Calculated properties

Sr2SH2 [P-3m1, #164] by PBEsol -> mean electron mass 0.58 electron masses
hafnium titanium oxide (HfTi2O6) [Cm, #8] by r2SCAN+rVV10 (remark: doubtful) -> mean electron mass 1.72 electron masses
V-Pt-Ga compound VPtGa [F-43m, #216] by TASK -> mean electron mass 0.26 electron masses
SrB2C2 [I4/mcm] by SG4 (remark: doubtful: the gap is so narrow that the bands may be inverted) -> mean electron mass 0.81 electron masses
sodium cadmium nitride (Na4CdN2) [R-3m, #166] by PBEsol (remark: doubtful: the gap is so narrow that the bands may be inverted) -> mean electron mass 0.18 electron masses
In3CuCl4 [I-42m] by PBEsol -> mean electron mass 0.75 electron masses
tin silicide (SnSi5) [C2/m, #12] by HSE06 -> mean electron mass 0.26 electron masses
rubidium sodium lithium telluride (RbNaLi2Te2) [P4mm, #99] by PBEsol -> mean electron mass 0.24 electron masses